According to PBEsol, a 2D slab of ZrHf2S4Se2 [Cm] (1 monolayer) has an EA of 5.16 eV. According to r2SCAN, a neutral vacant cobalt site in CoBaF6 [R-3m] (32 atoms per supercell) (remark: doubtful: the run may have ended in a false, metastable or unconverged electronic or spin state) has a net μ_spin per cell of 7 Bohr magnetons and a largest atomic spin magnetic moment of 1.171 Bohr magnetons. At the AK13 level, a bismuth substitutional on sulfur in stannite SnZnCu2S4 (site fraction 1/16) shows a calculated HOMO-LUMO energy gap ΔEHL of 0.000 eV. According to PBEsol, Ag2Mg3Sr [P6/mmm] has a DOS near EF (about ±0.4 eV) of 0.514 states/eV per atom. At the r2SCAN level, a neutral vacant yttrium site (next to 3 As, 2 Bi and 1 Se) in BiY4As2Se [P2/m] (32 atoms per supercell) shows a DOS near EF (about ±0.4 eV) of 0.178 states/eV per atom. At the PET-MAD-S 1.6 (machine-learned potential) level, SiGe8C [Cm] shows an atomic volume of 20.4 Å³ per atom. According to PBEsol+SOC, ZnNi2Co [I4/mmm] has a net spin moment of 0.58 Bohr magnetons per atom. At the BEEF-vdW level, a (110) film of IrCu (about 8 Å thick ({110} on the underlying tetragonal axes), with Ag for the outermost Cu) shows a work function φ of 5.23 eV. According to PBEsol, GeAs5 [C2/m] has a formation energy per atom of 0.07 eV/atom. At the r2SCAN+SOC level, neutral boron in an interstitial position in Al12RhRu [Amm2] (28-atom supercell, referenced to the pure elements) shows a defect formation energy of 1.27 eV. According to WC, a palladium substitutional on zinc in ZnGeO3 ilmenite (site fraction 1/8) has a calculated largest spacing between adjacent energy levels near the Fermi level of 1.010 eV and a calculated HOMO-LUMO energy gap ΔEHL of 1.010 eV. At the HSE06+D3(BJ) level, a tin substitutional on titanium in TiBrI2 [Amm2] (site fraction 1/8) shows a calculated largest spacing between adjacent energy levels near the Fermi level of 1.029 eV and a calculated HOMO-LUMO energy gap ΔEHL of 1.029 eV. According to r2SCAN, a barium substitutional on lanthanum in Ir2LaMgGe2 [P-3m1] (site fraction 1/6) has a cell parameter a of 4.321 Å, a c of 7.099 Å, a mean dopant-site bond length (CN = 14) of 3.454 Å and a ΔV_atom/V_atom of 1.496 %. According to PBEsol, Bi2PbCaAs2O12 [C2] has an effective mass of electrons of 0.70 m_0. At the HSE06 level, an indium substitutional on palladium in Ag3PdBa4 [Pmm2] (site fraction 1/4) shows a DOS near EF (about ±0.4 eV) of 0.604 states/eV per atom. At the SOGGA11 level, an aluminum substitutional on mercury (site 2 of 2) in Hg3CdTe4 [P-4m2] (site fraction 1/12) shows a calculated largest spacing between adjacent energy levels near the Fermi level of 0.448 eV and a calculated HOMO-LUMO energy gap ΔEHL of 0.000 eV. At the HSE06 level, the Sn2In3Ca3 (110) surface [Cmcm] (t_film = 8.7 Å) (remark: doubtful: it includes the strain energy of another functional's geometry) shows a surface energy σ of 0.72 J m-2. At the SOGGA level, the Al2In3P5 (100) surface [C2/m] (t_film = 16.2 Å) shows a work function φ of 4.71 eV. According to HSE12s, Sn2NiRuTa2 [I-42d] has a harmonic average of the effective mass of holes over crystal directions of 0.581 m_0, a shear modulus (VRH average) of 86.08 GPa, a Hill-averaged Young's modulus of 222.8 GPa, an elastic modulus C11 of 296.8 GPa, an elastic modulus C12 of 123.0 GPa and an elastic modulus C13 of 122.5 GPa. At the r2SCAN level, the RuMnBaP2 (100) surface [I-4m2] (t_film = 3.9 Å) shows a DOS near EF (about ±0.2 eV) of 0.517 states/eV per atom, a spin polarization near EF of 30.03 % and a largest atomic spin magnetic moment of 3.601 Bohr magnetons. According to optB88-vdW, YSc7N8 [Fm-3m] has a calculated HOMO-LUMO energy gap ΔEHL of 0.021 eV. At the PBEsol level, the (10-10) surface of Y3MnAl3Ge2 [P-62m] (11.9 Å film) (remark: not the ground state) shows a surface energy σ of 1.45 J m-2. At the r2SCAN level, a neutral vacant silver site in Sn5Ag [Fmmm] (Ag-rich case, periodic cell with 24 atoms) (remark: doubtful: it relaxed to a cell whose proportions differ from the given one's by over 8%) shows a defect formation energy of -0.02 eV. At the HSE06 level, the Sn2Ta (11-20) surface [P6_222] (t_film = 8.9 Å) shows a calculated E_gap of 0.00 eV.